MGGAC gives Ca₃AlGa₂Si₂NbO₁₄ [C2] (remark: doubtful) a mean electron mass of 2.06 electron masses. BEEF-vdW predicts that BiLaLi₂Te₄ [P2/m] (constrained to the Li₂YBiTe₄ lattice) has a calculated band gap of 1.25 eV. DFT (r2SCAN) gives GaIn₃P₄ [R3m] (remark: without LO-TO splitting) a top optical phonon of 364 cm⁻¹. DFT (r2SCAN) gives InScN₂ [Pmmn] a lowest optical phonon at the zone centre (negative if imaginary) of 117.5 cm⁻¹, a mean lattice thermal conductivity at 300 K of 12.70 W/(m K) and a mean lattice thermal conductivity at 300 K with a single isotope of each element of 12.71 W/(m K). EAM (force field) gives AlPtMoTi [Pmmm] (remark: doubtful: it relaxed to a cell whose proportions differ from the given one's by over 8%) a shear modulus (Hill average) of 42.72 GPa, a Young's modulus (Hill average) of 116.7 GPa, a Poisson's ratio (Hill average) of 0.366, a longitudinal speed of sound in a polycrystal of 4.645 km/s, a transverse speed of sound in a polycrystal of 2.136 km/s and an elastic Debye temperature of 283.1 K. DD-RSH-CAM gives NbKO₃ [Amm2] (biaxial ε_∥ = +2.4%, (001) plane) a calculated smallest direct gap of 5.305 eV. PET-OMat-S (machine-learned potential) predicts that PtIrMo₄Nb₂ [Pmmm] has a shear modulus (Hill average) of 77.63 GPa, a Young's modulus (Hill average) of 210.0 GPa, a Poisson's ratio (Hill average) of 0.353, a longitudinal speed of sound in a polycrystal of 5.274 km/s, a transverse speed of sound in a polycrystal of 2.515 km/s and an elastic Debye temperature of 333.0 K. DFT-PBEsol gives VTiC₂ [R3̄m] a density of states within about 0.2 eV of the Fermi level of 0.401 states/eV per atom, a mean Fermi velocity of 4.229 10⁵ m/s, a Drude plasma energy (mean over directions) of 4.761 eV, a Drude plasma energy (in the basal plane) of 4.694 eV, a Drude plasma energy (along c) of 4.892 eV and a resistivity times mean free path, ρλ (mean over directions) of 10.41 10⁻¹⁶ Ω m². GFN1-xTB (tight binding) gives AlInP₂ [P4̄m2] (biaxial ε_∥ = -3%, (100) plane) a volume of 23.0 Å³ per atom. hybrid DFT (HSE06) predicts that CdCs₂GeS₄ [I4̄] has a calculated smallest direct gap of 3.244 eV, a hole mass (harmonic mean over directions) of 1.626 m_e, a shear modulus (Hill average) of 10.51 GPa, a Young's modulus (Hill average) of 27.96 GPa, an elastic constant C11 of 57.96 GPa and an elastic constant C12 of 23.59 GPa. DFT (LDA) predicts that Zn₄Ag₂Au₄SrBa [C2/m] has a density of states within about 0.4 eV of the Fermi level of 0.373 states/eV per atom. optB88-vdW gives Cd₃ZnSSe₂Te [Cm] (remark: doubtful: it includes the strain energy of another functional's geometry) an energy of mixing from Zn4SSe2Te and Cd4SSe2Te in the Cm structure of 10.13 meV/atom.